Computed values

## low-density amorphous InGaZnO4 (5.24 g/cm³), O atom (bonded to 3 In; 3.16 Å from the defect) at interstitial H (charge -1; as H on metal; nearest metals Zn at 1.6 Å, Zn at 2.6 Å, Ga at 2.7 Å, Zn at 3.1 Å and In at 3.1 Å)
HSE06 on r2SCAN geometries results
remark: such values missed their lab check; a learned potential made the glass; usually not the lowest form at this charge
C_Q(¹⁷O): 5.14 MHz